| Compound | Space group | System | Method | Remark | Result |
|---|---|---|---|---|---|
| InGaZnO4 | P2/m | interstitial fluorine paired with lithium substituting for zinc (F_{i}–Li_{Zn}), cation-ordered structure, total magnetic moment 3 μB for q = +1 and 2 μB for q = 0, metastable configuration at q = 0 | HISS | the same atoms are lower as another defect; such values missed their lab check | energy of the effective phonon mode at charge +1, 1D configuration coordinate for the +1/0 transition 24 meV; lattice relaxation energy in charge state 0, starting from the relaxed structure of charge state +1 1.60 eV; mean number of phonons emitted (Huang–Rhys factor) on relaxing in charge state 0 from the charge +1 geometry 49; energy of the effective phonon mode at charge 0, 1D configuration coordinate for the +1/0 transition 30 meV; full width at half maximum of the emission band at 0 K for electron capture at charge +1 0.50 eV |
| (101)-oriented α-cristobalite SiO2 with a single-silanol surface concentration of 4.9 × 10¹⁴ cm⁻² | - | C atom (in C7H9MgO3; bonded to H, 2 C and Mg) of the adsorbed product of the step O-Mg(EtCp)* + O3 → O-Mg(EtCpO3)* (earlier: Mg(EtCp)2 binds at O-H and loses EtCp as EtCpH), surface concentration Γ = 0.61 nm⁻² | r²SCAN ΔSCF on r²SCAN+rVV10 geometries | not checked against measurements; the product may have lower forms | core-level C 1s binding-energy shift (relative to C bonded to H, 2 C and Mg in gaseous Mg(EtCp)2, C-C 1.42 Å, C-Mg 2.32 Å) -0.94 eV; initial-state part of the C 1s shift (relative to C bonded to H, 2 C and Mg in gaseous Mg(EtCp)2, C-C 1.42 Å, C-Mg 2.32 Å) -0.36 eV; final-state (screening) part of the C 1s shift (relative to C bonded to H, 2 C and Mg in gaseous Mg(EtCp)2, C-C 1.42 Å, C-Mg 2.32 Å) -0.58 eV |
| reaction Al(hfac)I* → AlI* + hfac* on Al/Cu-terminated θ-CuAl2(101) | - | hfac: hexafluoroacetylacetonate | harmonic transition-state theory on r²SCAN+rVV10//rev-vdW-DF2 | the same calculation in rev-vdW-DF2 missed its lab check on barriers; the surface itself rearranges | log10(k_1/s⁻¹), forward step, T = 200 °C -1.6; log10(k_1/s⁻¹), forward step, T = 300 °C 1.1; log10(k_1/s⁻¹), forward step, T = 400 °C 2.9; log10(k_rev/s⁻¹) at 300 °C, per site at unit coverages 7.1 |
| amorphous In-Ga-Zn oxide (In:Ga:Zn = 1:1:2) | - | O atom (neighbours Ga at 1.81 Å (which has 4 O), Ga at 2.01 Å (4 O), In at 2.11 Å (4 O); 2.4 Å from the defect) at interstitial H (charge -1; as H on metal; nearest metals Ga at 1.6 Å, In at 2.2 Å, Zn at 2.6 Å, Zn at 2.7 Å and Ga at 3.6 Å) | HSE06 on r²SCAN geometries | such values missed their lab check; a learned potential made the glass; usually not the lowest form at this charge; includes a lasting rearrangement of the glass | electric quadrupole coupling constant C_Q of the O-17 nucleus 4.99 MHz; EFG asymmetry parameter η 0.54 |
| bare monoclinic HfO2(001) | - | F atom (bonded to Xe) of intact adsorbed XeF2, coverage 0.95 per nm² | HSE06 ΔSCF on r²SCAN+rVV10 geometries | not checked against measurements; the surface is metastable, as it has a lower form; at best metastable, as a reacted form is lower; less sure, as electrons probably drifted into a level that the hole pulls down | F 1s core-electron binding energy shift (ΔCEBE) relative to F bound to Xe in an isolated XeF2 molecule -0.53 eV |
| hydroxylated wurtzite ZnO(0001) (5.6 bridging OH/nm²) | - | Sn atom (in C3H10NOSn; bonded to O, C and N, and to 2 O of the surface) of the adsorbed product of the step O-SnMe(NMe2)2* + H2O → O-SnMe(NMe2)(OH)* + HNMe2 (earlier: SnMe(NMe2)3 binds at O-H and loses NMe2 as HNMe2), surface concentration Γ = 0.92 nm⁻² | PBEsol ΔSCF on r²SCAN+rVV10 geometries | its lab check passed, but had no case like this; the slab has an unscreened polarization field; the slab's own field lowers the top's lines by roughly 0.2 eV against the substrate's; its calibration, in a metal, may not carry over; the product may have lower forms | binding energy E_b of the tin 3d5/2 level with respect to the vacuum level of the surface without adsorbates (calibrated to one measured line) 489.32 eV |
| HfZrO4 | Pc | Mg on Hf's site next to Ti on Hf's site, an ordered alloy, in its lowest form at each charge | hybrid DFT (HSE06) | not checked against measurements | change in defect formation energy at -1.5% volumetric strain under hydrostatic deformation, charge state -2, Fermi level at the VBM -27 meV; change in defect formation energy at +1.5% volumetric strain under hydrostatic deformation, charge state -2, Fermi level at the VBM 0 meV; change in defect formation energy at -2% biaxial strain in the (001) plane for charge state -2, with the Fermi level at the VBM -182 meV; change in defect formation energy at +2% biaxial strain in the (001) plane for charge state -2, with the Fermi level at the VBM -42 meV; change in defect formation energy at -1% strain under uniaxial stress along [100], charge state -2, Fermi level at the VBM -38 meV; change in defect formation energy at +1% strain under uniaxial stress along [100], charge state -2, Fermi level at the VBM 9 meV |
| the reaction Co(CO)3(NO)* → Co(CO)2(NO)* + CO* on Co/Si-terminated CoSi(100) precovered with 4.3 I per nm² | - | 1.17 nm² cell | rev-vdW-DF2 | this method missed its lab check on clean surfaces' barriers; the surface itself rearranges; an adsorbed state may be short-lived; the barrier may be far too high, as the top wasn't joined to the reactant; no saddle, as the path falls straight to the products | E_max(proposed path) − E(adsorbed reactant) 0.69 eV |